Compound & System & Method & Remark & Result \\
\hline
wurtzite Al$_{0.67}$Sc$_{0.33}$N(0001) capacitor with short-circuited Al(111) electrodes & 16 cation layers thick, ordered alloy with minority cations in zigzag chains, fcc Al strained to match the film, abrupt interfaces, single domain & r2SCAN+rVV10 & not checked against measurements; an electrode reconstructed & out-of-plane electric field E$_z$ inside the film (negative if antiparallel to P) 0.6 MV/cm \\
metal-ferroelectric-metal stack of (001)-oriented P4mm BaTiO$_3$ and Ir(001) electrodes at zero bias & 16 cation planes thick, ending in TiO2 below and BaO above, fcc Ir strained to fit the film, abrupt single-domain model, polarized away from the top interface & TASK on r2SCAN+rVV10 geometries & not checked against measurements; carriers spilled into the film in r2SCAN+rVV10, so barriers and fields reflect a pinned band edge, not the interface & out-of-plane electric field E$_z$ inside the film (negative if antiparallel to P) -0.5 MV/cm \\
a shorted capacitor of wurtzite GaN (0001) between Co(0001) electrodes & 8 cation planes thick, hcp Co strained to fit the film, abrupt single-domain model & LDA on r2SCAN+rVV10 geometries & not checked against measurements; an electrode reconstructed & out-of-plane electric field E$_z$ inside the film (negative if antiparallel to P) 2.3 MV/cm \\
a shorted capacitor of wurtzite Al0.67Sc0.33N (0001) between N-ended HfN(111) electrodes & 8 cation planes thick, ordered alloy with zigzag chains of the rarer cation, rock-salt HfN strained to fit the film, abrupt single-domain model & RPBE on r2SCAN+rVV10 geometries & not checked against measurements; an electrode reconstructed & out-of-plane electric field E$_z$ inside the film (negative if antiparallel to P) -4.4 MV/cm \\
a shorted capacitor of tetragonal (P4mm) KNbO3 (001) between V(001) electrodes & 17 cation planes thick, ending in NbO2, bcc V strained to fit the film, abrupt single-domain model & PBEsol on r2SCAN+rVV10 geometries & not checked against measurements; the electrode is strained by up to 5.8%; sensitive to spin; carriers spilled into the film in r2SCAN+rVV10, so barriers and fields reflect a pinned band edge, not the interface & out-of-plane electric field E$_z$ inside the film (negative if antiparallel to P) -2.1 MV/cm \\
short-circuited Mo(110)/Hf$_{0.5}$Zr$_{0.5}$O$_2$(001)/Mo(110) capacitor with a polar Pca2_1 film & 8 cation planes thick, ordered alloy, bcc Mo strained to fit the film, abrupt single-domain model, polarization counted from cubic fluorite, with 1/2 O removed and 1/2 F added for each outermost cation at its top interface, polarized away from the top interface & TASK on r2SCAN+rVV10 geometries & not checked against measurements & out-of-plane electric field E$_z$ inside the film (negative if antiparallel to P) -0.6 MV/cm \\
a shorted capacitor of polar (Pca21) Hf0.5Zr0.5O2 (001) between Re(0001) electrodes & 8 cation planes thick, ordered alloy, hcp Re strained to fit the film, abrupt single-domain model, polarization counted from cubic fluorite & RPBE on r2SCAN+rVV10 geometries & not checked against measurements; the electrode is strained by up to 5.5% & out-of-plane electric field E$_z$ inside the film (negative if antiparallel to P) 3.2 MV/cm \\
short-circuited Ru(0001)/Hf$_{0.5}$Zr$_{0.5}$O$_2$(111)/Ru(0001) capacitor with a polar Pca2_1 film & 6 cation planes thick, ordered alloy, hcp Ru strained to fit the film, abrupt single-domain model, polarization counted from cubic fluorite, with 1/2 O removed for each outermost cation at its top interface, polarized toward the top interface & LDA on r2SCAN+rVV10 geometries & not checked against measurements & out-of-plane electric field E$_z$ inside the film (negative if antiparallel to P) -1.0 MV/cm \\
metal-ferroelectric-metal stack of (001)-oriented P4mm PbZr$_{0.5}$Ti$_{0.5}$O$_3$ and Pt(001) electrodes at zero bias & 17 cation planes thick, ending in (Zr,Ti)O2, ordered alloy, fcc Pt strained to fit the film, abrupt single-domain model & PBEsol on r2SCAN+rVV10 geometries & not checked against measurements & out-of-plane electric field E$_z$ inside the film (negative if antiparallel to P) -1.2 MV/cm \\
MFM capacitor at V = 0 (film: Pca21 HfO$_2$ (001), both electrodes: ZrB$_2$ (0001) with B termination) & single-domain slab with 8 cation planes, ZrB$_2$ in the AlB$_2$ structure strained to fit it, atomically abrupt interfaces, polarization measured from the cubic fluorite structure & r2SCAN+rVV10 & not checked against measurements & out-of-plane electric field E$_z$ inside the film (negative if antiparallel to P) 4.2 MV/cm \\
wurtzite AlN(0001) capacitor with short-circuited W(110) electrodes & 12 cation monolayers, single-domain state, abrupt contacts to body-centred cubic W strained onto the film & LDA on r2SCAN+rVV10 geometries & not checked against measurements & out-of-plane electric field E$_z$ inside the film (negative if antiparallel to P) 2.9 MV/cm \\
short-circuited VN(001)/KNbO$_3$(001)/VN(001) heterostructure with KNbO$_3$ in the tetragonal P4mm phase & 17 cation planes thick, ending in NbO2, rock-salt VN strained to fit the film, abrupt single-domain model & LDA on r2SCAN+rVV10 geometries & not checked against measurements; sensitive to the k-mesh; carriers spilled into the film in r2SCAN+rVV10, so barriers and fields reflect a pinned band edge, not the interface & out-of-plane electric field E$_z$ inside the film (negative if antiparallel to P) -0.1 MV/cm \\
a shorted capacitor of polar (Pca21) Hf0.5Zr0.5O2 (001) between W(110) electrodes & 8 cation planes thick, ordered alloy, bcc W strained to fit the film, abrupt single-domain model, polarization counted from cubic fluorite, with Y in place of all the outermost cations and 1/2 O removed for each outermost cation at its top interface, polarized away from the top interface & LDA on r2SCAN+rVV10 geometries & not checked against measurements & out-of-plane electric field E$_z$ inside the film (negative if antiparallel to P) -3.4 MV/cm \\
short-circuited TiN(111)/Al$_{0.67}$Sc$_{0.33}$N(0001)/TiN(111) capacitor with a wurtzite film and Ti-terminated electrodes & 8 cation planes thick, ordered alloy with zigzag chains of the rarer cation, rock-salt TiN strained to fit the film, abrupt single-domain model, with 2/3 N added for each outermost cation at its top interface, polarized toward the top interface & RPBE on r2SCAN+rVV10 geometries & not checked against measurements; the electrode is strained by up to 5.6% & out-of-plane electric field E$_z$ inside the film (negative if antiparallel to P) 5.9 MV/cm \\
short-circuited CoAl(110)/Hf$_{0.5}$Zr$_{0.5}$O$_2$(001)/CoAl(110) capacitor with a ferroelectric Pca2_1 film & idealized single-domain stack with sharp interfaces, ordered alloy film of 8 cation planes, its in-plane lattice imposed on CoAl (CsCl prototype), polarization taken as the change from cubic fluorite & LDA on r2SCAN+rVV10 geometries & not checked against measurements; the electrode is strained by up to 6.9%; sensitive to spin & out-of-plane electric field E$_z$ inside the film (negative if antiparallel to P) 4.4 MV/cm \\
wurtzite Al$_{0.67}$Sc$_{0.33}$N(0001) capacitor with short-circuited Pt(111) electrodes & 8 cation planes thick, ordered alloy with zigzag chains of the rarer cation, fcc Pt strained to fit the film, single domain, with 1 N added for each outermost cation at its top interface, polarized away from the top interface & r2SCAN+rVV10 & not checked against measurements; an interface reacted & out-of-plane electric field E$_z$ inside the film (negative if antiparallel to P) -0.7 MV/cm \\
MFM capacitor of tetragonal (P4mm) PbTiO$_3$ (001) with its Ir-terminated IrAl(001) top and bottom electrodes shorted & 17 cation layers, TiO$_2$-terminated, CsCl-type IrAl strained to match the film, abrupt interfaces, single domain & PBEsol on r2SCAN+rVV10 geometries & not checked against measurements; the electrode is strained by up to 8.3%; carriers spilled into the film in r2SCAN+rVV10, so barriers and fields reflect a pinned band edge, not the interface & out-of-plane electric field E$_z$ inside the film (negative if antiparallel to P) -2.4 MV/cm \\
WN(0001)/w-GaN(0001)/WN(0001) junction in short circuit with W termination of both electrodes & 8 cation planes thick, NiAs-type WN strained to fit the film, single domain & RPBE on r2SCAN+rVV10 geometries & not checked against measurements; an interface reacted; carriers spilled into the film in r2SCAN+rVV10, so barriers and fields reflect a pinned band edge, not the interface & out-of-plane electric field E$_z$ inside the film (negative if antiparallel to P) 3.1 MV/cm \\
Pca2_1 HfO$_2$(001) ferroelectric capacitor with Si-terminated MoSi$_2$(001) electrodes under short-circuit boundary conditions & 8 cation planes thick, tetragonal MoSi2 strained to fit the film, abrupt single-domain model, polarization counted from cubic fluorite & RPBE on r2SCAN+rVV10 geometries & not checked against measurements & out-of-plane electric field E$_z$ inside the film (negative if antiparallel to P) 3.7 MV/cm \\
MFM capacitor at V = 0 (film: Pca21 Hf$_{0.5}$Zr$_{0.5}$O$_2$ (001), both electrodes: TiN (111) with Ti termination) & 8 cation planes thick, ordered alloy, rock-salt TiN strained to fit the film, abrupt single-domain model, polarization counted from cubic fluorite, with 1 O added for each outermost cation at its top interface, polarized away from the top interface & r2SCAN+rVV10 & not checked against measurements; the film became distorted at an interface & out-of-plane electric field E$_z$ inside the film (negative if antiparallel to P) -5.7 MV/cm \\
a shorted capacitor of tetragonal (P42/nmc) HfO2 (100) between Si-ended CoSi2(001) electrodes & 8 cation planes thick, clamped to the polar phase's lattice, pseudocubic indices, fourfold axis in the plane along the polar phase's long axis, fluorite-type CoSi2 strained to fit the film, abrupt single-domain model & TASK on r2SCAN+rVV10 geometries & not checked against measurements; the electrode is strained by up to 5.6%; the film's middle turned polar & OOP electric field magnitude in the film 0.0 MV/cm \\
wurtzite Zn$_{0.67}$Mg$_{0.33}$O(0001) capacitor with short-circuited Al(111) electrodes & 8 cation planes thick, ordered alloy with zigzag chains of the rarer cation, fcc Al strained to fit the film, single domain & r2SCAN+rVV10 & not checked against measurements; an electrode reconstructed; an interface reacted; carriers spilled into the film in r2SCAN+rVV10, so barriers and fields reflect a pinned band edge, not the interface & out-of-plane electric field E$_z$ inside the film (negative if antiparallel to P) -0.1 MV/cm \\
short-circuited Ta(110)/Hf$_{0.5}$Zr$_{0.5}$O$_2$(001)/Ta(110) capacitor with a polar Pca2_1 film & 8 cation monolayers, no alloy disorder, single-domain state, abrupt contacts to bcc Ta strained onto the film, P defined relative to centrosymmetric cubic fluorite & LDA on r2SCAN+rVV10 geometries & not checked against measurements & out-of-plane electric field E$_z$ inside the film (negative if antiparallel to P) 1.8 MV/cm \\
Pca2_1 Hf$_{0.5}$Zr$_{0.5}$O$_2$(111) ferroelectric capacitor with V-terminated VN(111) electrodes under short-circuit boundary conditions & film thickness 6 cation planes, ordered cation arrangement, misfit strain taken up by rock-salt VN, sharp interfaces, no domain walls, P measured from cubic fluorite & PBEsol on r2SCAN+rVV10 geometries & not checked against measurements; the electrode is strained by up to 6.9%; an electrode reconstructed & out-of-plane electric field E$_z$ inside the film (negative if antiparallel to P) -0.6 MV/cm \\